Q: What does DD-RSH-CAM with spin-orbit coupling give for Br5 H4 In4 N1 [P-4]?
A: The computed band gap is 2.54 eV.

Q: What does r2SCAN meta-GGA give for Al3 Au2 Pr1 [P6/mmm]?
A: The electrical resistivity due to phonon scattering at 300 K in the direction of highest conductivity, calculated with r²SCAN is 13.50 μΩ-cm, the resistivity ratio of the least conductive to the most conductive direction at the r2SCAN level is 1.10, the phonon-limited resistivity at 77 K from the Ziman formula (r2SCAN) is 2.66 μΩ-cm, the phonon-limited temperature coefficient of resistivity α (r2SCAN, 300 K) is 0.357 % per K, the electron momentum relaxation time at 300 K (Drude model) is 11.6 fs and the plasma energy ħω_p (r2SCAN) is 5.42 eV.

Task: estimate the r2SCAN, intrinsic part, bands filled at 300 K result for Al2 Mo1 Os3 [P-3m1].
Answer: intrinsic spin Hall conductivity calculated with r²SCAN 1 ħ/e S/cm and SHC for spin along the spin-current direction (r2SCAN) 45 ħ/e S/cm

Q: What does r2SCAN, of the electrons alone, at long wavelengths give for Ge2 Ni1 O36 Sr18 Ti6 [Fmmm]?
A: The index of refraction is 2.166 and the birefringence δ is 0.105.

Q: What does r2SCAN meta-GGA give for Ag1 In4 Zn1 [I422]?
A: The magnetic moment per atom is 0.00 μB/atom.

Q: What does G0W0@r2SCAN give for As7 Li1 Na6 S14 Sc14 [R-3] (start: r²SCAN, carriers: electrons)?
A: The G0W0 electron effective mass along the lightest direction is 0.38 m_0, the me* (G0W0, heaviest direction) is 2.06 m_0, the assured electron density-of-states effective mass (G0W0) is 1.74 m_0, the Nv*K* (electrons, G_0W_0) is 6.2 and the assured G₀W₀ conduction-band complexity factor is 6.2.

Task: estimate the r2SCAN meta-GGA result for Cl2 Cs2 F2 O2 W1 [Imm2].
Answer: crystallographic density Dx 4.59 g cm⁻³, ΔE vs. competing phases 29 meV/atom and cohesive energy per atom 4.59 eV/atom

Task: estimate the r2SCAN+rVV10 result for copper tantalum telluride [P-43m] (temperature: 300).
Answer: phonon thermal conductivity κph in the direction where it is highest, from the Boltzmann equation with r2SCAN at 300 K 5.06 W/(m K), directionally averaged lattice thermal conductivity κl at 300 K for a monoisotopic composition (Peierls–Boltzmann equation, r2SCAN) 5.13 W/(m K), fractional four-phonon contribution to the inverse lifetime of heat-carrying phonons at 300 K from Boltzmann transport theory at the r2SCAN level 8.3 %, r2SCAN BTE mean free path Λ50 at 50% thermal conductivity accumulation at 300 K 85.4 nm, r2SCAN phonon thermal conductivity in the a direction at 300 K from Boltzmann transport theory 5.06 W/(m K) and phonon thermal conductivity along b at 300 K from r²SCAN Boltzmann transport calculations 5.06 W/(m K)

Task: estimate the r2SCAN meta-GGA result for Ag1 Cd1 Li1 Se4 Sn1 [I-4].
Answer: V/N 27.0 A^3/atom

Task: estimate the r2SCAN meta-GGA result for the (10-11) surface of Cr2B5 [P-3m1].
Answer: surface energy per unit area 2.75 J m-2

Task: estimate the r2SCAN+rVV10 result for Po1 Sn1 [R3m].
Answer: shear modulus μ 19 GPa and modulus of elasticity in tension 47 GPa

Q: What does r2SCAN meta-GGA give for Ca1 Pd6 Sb6 Sr2 Ti3 [P-3m1]?
A: The crystallographic density Dx is 7.26 g cm⁻³, the ΔE vs. competing phases is 12 meV/atom, the cohesive energy per atom is 4.13 eV/atom and the DOS at the Fermi level is 0.38 per eV per atom.